Calculated properties

According to optB88-vdW//rev-vdW-DF2, MoO(OH)N adsorbed on Mo/N-terminated β-Mo2N(001) (remark: the same calculation in rev-vdW-DF2 missed its lab check) has a formation energy (against Mo(s), NH3(g), H2O(g) and H2(g)) of -2.39 eV.

At the r2SCAN+rVV10 with PBEsol's Born charges and ε∞ level, the rutile phase of TiO2 ((101) film strained 25% of the way to the lattice of SnO2, space group P1, the ideal rutile cell's axes, single domain at 0 K and fixed strain) (remark: this method missed its lab check; its symmetry isn't settled; undoped rutile TiO2 comes out much too soft) shows a mean static permittivity of 342, a static permittivity normal to the film of 339, a static permittivity along a of 261, a static permittivity along b of 249 and a static permittivity along c of 520.

According to binary-encounter-Bethe (BEB) theory on Hartree-Fock orbitals with an ωB97M-V threshold, gaseous Ga(OAc)2 (name: bis(acetato)gallium) (remark: not checked against measurements) has a peak total electron-impact ionization cross section of 15.8 Å² and an electron energy at the peak of the ionization cross section of 92 eV.

At the r2SCAN+rVV10 level, a C atom (bonded to 2 H and 2 C; C-C 1.52 Å) of intact adsorbed BuSH on uncovered (111) face of rhodium (areal coverage of 1.01 per square nanometer) (remark: at best metastable, as a reacted form is lower) shows a bond length C-H of 1.10 Å and a height above the adsorbate-free surface's top heavy atom of 3.3 Å.

According to r2SCAN, an In atom (bonded to 6 O; 3.63 Å from the defect) at interstitial H (charge +1; as a hydroxyl; nearest metals In at 2.6 Å, In at 2.7 Å, Ga at 3.0 Å, Ga at 3.0 Å and Zn at 3.4 Å) in amorphous InGaZnO4 (remark: not checked against measurements; a learned potential made the glass; without the cell's charged background, about 0.2 eV higher per unit of positive charge; with the core hole its sign may differ) has an initial-state In 1s binding-energy shift (relative to its element's mean in the defect-free film) of -0.37 eV and an initial-state In 1s binding-energy shift (relative to the same atom without the defect) of -0.05 eV.

At the PBE0-D3(BJ)//ωB97X-D3(BJ) level, the gas-phase ion-pair formation e⁻ + TiCp(OH)2 → TiCp(OH)⁺ + OH⁻ + e⁻ (remark: not checked against measurements) shows a thermochemical threshold energy at 0 K of 9.22 eV.

According to transition-state theory on rev-vdW-DF2//r2SCAN+rVV10, the reaction O-H* + HfCp2Me2 → O-Hf(C5H5)2Me* + CH4 (HfCp2Me2 = bis(cyclopentadienyl)dimethylhafnium) at a full inhibitor layer of bis(dimethylamino)dimethylsilane (bound by SiMe2(NMe2)2 + H* → SiC4H12N* + C2H7N; 1.7 per nm²) on OH-terminated amorphous HfO2 (6.7 OH nm⁻²) (in-plane cell area 1.19 nm², pressure of the gas 10 Pa) (remark: not checked against measurements; one patch of a glass that a learned potential made; with estimated vibrations) has a Arrhenius activation energy of the reaction from the adsorbed state (250 °C) of 2.08 eV, a log10 of the rate constant of the reaction from the adsorbed state in s⁻¹ (250 °C) of -8.8, a log10 of the reverse rate constant in s⁻¹ (250 °C) of -7.8 and a log10 of the reaction probability per collision (250 °C) of -22.6.

According to ωB97M-V//ωB97X-D3(BJ), the vapor-phase elimination of atomic Cl from SiCl3(NH3) to give SiCl2(NH3) (remark: not checked against measurements) has a bond dissociation energy at 0 K of 2.19 eV.

At the HSE06 ΔSCF on r2SCAN+rVV10 geometries level, a Hf atom (in Cl3Hf; bonded to 3 Cl, and to 2 Si of the surface) of reacted HfCl4 (split into Cl3Hf (on Si) and Cl (on Si)) on bare Si(111), with adatoms and rest atoms (2×2) (areal coverage of 0.65 per square nanometer) (remark: its lab check passed, but had no case like this; the real surface's full reconstruction is left out; its calibration, in a metal, may not carry over; other products may be lower; less sure, as electrons probably drifted into a level that the hole pulls down; less sure for a transition metal in a compound) shows a core-level Hf 4f7/2 binding energy (from the vacuum level of the adsorbate-free surface, calibrated to one measured line) of 20.87 eV.

According to rev-vdW-DF2, Au adsorbed on free-standing single-layer h-BN (remark: not checked against measurements) has a formation energy when neutral (from fcc Au) of 2.99 eV.

According to r2SCAN on r2SCAN+rVV10 geometries, a surface Al atom (bonded to 2 O, and to 2 F of the adsorbate; 0.9 Å above the adsorbate-free surface's top heavy atom) beside the adsorbed product of the step MoF6 → MoF5* + F* on bare α-Al2O3(0001) (coverage 0.73 per nm²) (remark: the product may have lower forms) has a Bader charge of Al (ground state) of 2.51 e and a Bader charge of Al (with the core hole, counting its charge) of 3.02 e.

At the scalar-relativistic LDA level, the antimony–rhenium neutral-atom pair in isolation (lowest-energy state found, classical scattering from the repulsive branch, as a function of c.m. collision energy) (remark: not checked against measurements) shows a momentum-transfer cross section (at 100 eV) of 5.59 Å², a momentum-transfer cross section (at 300 eV) of 3.65 Å², a momentum-transfer cross section (at 1000 eV) of 2.10 Å² and a momentum-transfer cross section (at 3000 eV) of 1.19 Å².

According to HSE06, tetragonal (P42/nmc) ZrO2 with La on 3.12% of the cation sites, Ga on 3.12% of the cation sites and compensating vacancies on 1.56% of the O sites (stress-free, one quasi-random Zr30LaGaO63 cell) (remark: the same calculation in r2SCAN+rVV10 missed its lab check; the tetragonal cell is distorted, and is tetragonal only on average) has a mean static permittivity (at fixed strain) of 41.5, a lowest principal static permittivity (at fixed strain) of 20.2, a middle principal static permittivity (at fixed strain) of 45.4 and a highest principal static permittivity (at fixed strain) of 59.0.

According to RPBE//rev-vdW-DF2, CH3C-covered Co/Si-terminated CoSi2(110) (1.21 nm² surface supercell) (remark: not checked against measurements; the surface itself rearranges; a forced packing, past saturation) has a mean formation energy per adsorbate (10.7 per nm², against CH4(g) and H2(g)) of 3.48 eV.

According to rev-vdW-DF2//r2SCAN+rVV10, the removal of one surface atom as AuBr3(g) on initially bare Au(100), after adsorbing 11.9 Br per nm² (1.34 nm² cell) (remark: not checked against measurements; a rebuilt layer, which a real surface needn't reach; an upper bound) has a removal energy (at the easiest site found, with any ligands taken from the surface) of 2.00 eV.

At the r2SCAN+rVV10 level, S-substitutional Fe in freestanding ML 2H-WS2 (remark: such values missed their lab check) shows a transition level above valence band (+1/0) of 0.63 eV, a transition level below conduction band (+1/0) of 1.34 eV, a transition level relative to the vacuum level (+1/0) of -5.32 eV, a transition level above valence band (0/-1) of 1.93 eV, a transition level below conduction band (0/-1) of 0.04 eV and a transition level relative to the vacuum level (0/-1) of -4.02 eV.

At the transition-state theory on r2SCAN+rVV10 level, MoCl5 adsorbed on a full inhibitor layer of pyridine (bound by pyridine → C5H4N* + ½ H2; 4.7 per nm²), less one molecule per cell, on clean (111) facet of Cu (in-plane cell area 1.48 nm², pressure of the gas 10 Pa) (remark: not checked against measurements; with estimated vibrations) shows a log10 of the equilibrium fractional coverage by the intact molecule, ignoring reactions (400 °C) of 0.0.

At the rev-vdW-DF2 level, the reaction Ru(dmpd)* + O* → Ru* + CH3C(CH2)CHC(CH3)CH2O* on Ru(0001) (dmpd: 2,4-dimethylpentadienyl) (remark: this method missed its lab check; the saddle is only one stage's, and another may be higher; DFT didn't follow the whole path; the saddle is mainly another motion than the bond's breaking) shows an activation barrier from the separately adsorbed reactants of 2.39 eV.

At the r2SCAN+rVV10 level, free-standing monolayer 1T-PtSe2 with one Pt vacancy and one adsorbed Au atom (remark: not checked against measurements; a trap on the path costs more to leave; leaving the opening costs more) shows a barrier to pass through the sheet from where it lands (from below) of 1.62 eV.

At the r2SCAN molecular dynamics level, one impact of a neutral 14.3 eV Xe atom on Pt(111) without adsorbates (45° off-normal incidence, aimed along a line 1.61 Å from one top-layer Pt atom and 1.20 Å from another, substrate temperature 0 K, depths relative to the highest substrate atom, negative above it) (remark: one trajectory, not a mean) shows a kinetic energy of the projectile (at 90.1 fs) of 9.98 eV, a kinetic energy of the projectile (at 104.3 fs) of 7.56 eV, a kinetic energy of the projectile (at 128.4 fs) of 7.35 eV, a kinetic energy of the projectile (at 186 fs) of 8.18 eV, a kinetic energy of the projectile (at 242.2 fs) of 8.14 eV and a kinetic energy of the projectile (at 279.9 fs) of 8.09 eV.

At the binary-encounter-Bethe (BEB) theory on Hartree-Fock orbitals with an ωB97M-V threshold level, gaseous Si(nPr)Cl3 (name: trichloro(propyl)silane) (remark: not checked against measurements) shows a peak total electron-impact ionization cross section of 19.1 Å² and an electron energy at the peak of the ionization cross section of 73 eV.

According to CCSD(T)//ωB97X-D3(BJ), electron-impact ion-pair formation from gas-phase CF2Cl2 giving CFCl2⁺ and F⁻ (remark: not checked against measurements) has a thermochemical threshold energy at 0 K of 9.76 eV.

According to scalar-relativistic r2SCAN, an isolated pair of neutral Ca and Ir atoms (lowest electronic state found, spin-unrestricted) has an expectation value of S² (0.7 Å apart) of 0.75, an expectation value of S² (0.8 Å apart) of 0.75, an expectation value of S² (0.9 Å apart) of 0.75, an expectation value of S² (1 Å apart) of 0.75, an expectation value of S² (1.1 Å apart) of 0.75 and an expectation value of S² (1.2 Å apart) of 0.76.

According to r2SCAN+rVV10, the band of the O-H stretch of OH bonded to Ge (2 modes per cell) at the reacting site after the step O-H* + MoO2Cl2 → O-MoO2Cl* + HCl on Ge(100)-(2×1) with coadsorbed OH and H (one pair per dimer, all OH along one edge of the dimer row) (1.3 nm² supercell) (remark: not checked against measurements; this method's intensities are noisy on Si and Ge, and weak ones by twofold or more; the product may have lower forms) has an infrared intensity (per cell, field normal to the surface) of 46 km/mol.